Calculated properties

Compound & Symmetry & Theory & Remark & Result \\
\hline
BaCaAuSb & F-43m & r2SCAN and r2SCAN+rVV10 & signs depend on the cell's orientation & ionic contribution to the clamped EO tensor element r$_{41}$ 1.10 pm/V \\
Ag1 As1 O2 & C2 & r²SCAN & signs depend on the cell's orientation & ionic contribution to the clamped EO tensor element r$_{12}$ 1.36 pm/V; ionic contribution to the clamped EO tensor element r$_{52}$ -0.38 pm/V; ionic contribution to the clamped EO tensor element r$_{43}$ -0.20 pm/V; ionic contribution to the clamped EO tensor element r$_{22}$ -0.22 pm/V; ionic contribution to the clamped EO tensor element r$_{61}$ 0.89 pm/V; ionic contribution to the clamped EO tensor element r$_{63}$ -0.01 pm/V \\
Al1 In1 P2 Se8 & P222 & r2SCAN and r2SCAN+rVV10 & signs depend on the cell's orientation & ionic contribution to the clamped EO tensor element r$_{41}$ -2.22 pm/V; ionic contribution to the clamped EO tensor element r$_{52}$ -0.65 pm/V; ionic contribution to the clamped EO tensor element r$_{63}$ -0.26 pm/V \\
Ge2 N2 O1 & Cmc2$_{1}$ & r²SCAN & signs depend on the cell's orientation & ionic contribution to the clamped EO tensor element r$_{23}$ -1.09 pm/V; ionic contribution to the clamped EO tensor element r$_{33}$ 0.02 pm/V; ionic contribution to the clamped EO tensor element r$_{13}$ -0.02 pm/V; ionic contribution to the clamped EO tensor element r$_{51}$ 0.01 pm/V; ionic contribution to the clamped EO tensor element r$_{42}$ -0.19 pm/V \\